hexagonal ScIr3B2 [P6/mmm] was studied in r²SCAN (remark: has imaginary modes; without LO-TO splitting), where its highest zone-center phonon frequency equals 690 cm-1.